Simulation summary

r2SCAN gives an ordered alloy with magnesium at a site fraction x = 1/16 on the silicon sublattice of silicon (Si) [Fd-3m] (Si15Mg (F-43m), uncharged cell, pure shear stress on (111) along [11-2], other stresses zero) a ΔV/V_0 at shear strain γ = 21% of -1.9 %, a ΔV/V_0 at shear strain γ = 24.5% of -2.6 %, a ΔV/V_0 at shear strain γ = 28% of -3.4 %, a ΔV/V_0 at shear strain γ = 31.5% of -4.6 %, a ΔV/V_0 at shear strain γ = 35% of -5.6 % and a ΔV/V_0 at shear strain γ = 38.5% of -6.6 %.

r2SCAN predicts that an ordered alloy with boron at a site fraction x = 1/8 on the gallium sublattice of gallium arsenide (GaAs) [F-43m] (Ga7BAs8 (F-43m), uncharged cell, pure shear stress on (111) along [11-2], other stresses zero) has a ΔV/V_0 at shear strain γ = 21% of -0.7 %, a ΔV/V_0 at shear strain γ = 24.5% of -1.1 %, a ΔV/V_0 at shear strain γ = 28% of -1.6 %, a ΔV/V_0 at shear strain γ = 31.5% of -2.2 %, a ΔV/V_0 at shear strain γ = 35% of -2.9 % and a ΔV/V_0 at shear strain γ = 38.5% of -3.6 %.